Computed values

orthorhombic SnSb (space group Pmna, orthorhombic) | r²SCAN+SOC (remark: doubtful: it includes the strain energy of another functional's geometry) | energy of formation 0.15 eV/atom
tetragonal La2Ir4GeSi3 (space group P-4m2, tetragonal) | r²SCAN | energy of formation -1.07 eV/atom
ZnAl4As4S (space group R3m), -3.6% biaxial strain in the (0001) plane, other dimensions held | GGA-PBEsol | hole mass (harmonic mean over directions) 0.320 m_e | energy relative to the unstrained cell 34.19 meV/atom | mean in-plane stress, positive in tension -7.394 GPa
trigonal Pd9Pb2Ge (space group P-3m1, trigonal) | GGA-PBEsol | volume 15.8 Å³/atom